Computed values

A surface Cu atom (bonded to 9 Cu, and to O of the adsorbate; 0.1 Å above the adsorbate-free surface's top heavy atom; one of 3 alike) beside intact adsorbed HO2 on clean Cu(111) (coverage 1.14 per nm²) was studied in r²SCAN+rVV10 (remark: at best metastable, as a reacted form is lower), where its smallest bond length d(Cu–Cu) equals 2.48 Å, its length of the longest copper–copper bond equals 2.67 Å and its Cu–O bond length to the adsorbate equals 1.98 Å.